With DFT-PBEsol, we obtain for orthorhombic PdPt2Ni2 (#44) a volume of 13 Å³ per atom. With DFT (LDA), we obtain for tetragonal Fe2SSe (#99) (remark: doubtful) a volume of 16 Å³ per atom. Calculations on orthorhombic In2AlAs2Sb (#44) (ε_[001] = -1%, uniaxial) with CHGNet 0.3.0 (machine-learned potential) yield a volume of 30 Å³ per atom. Calculations on monoclinic FeBi2SnO6 (#8) with SevenNet-0 (machine-learned potential) (remark: not the ground state) yield a volume of 15 Å³ per atom.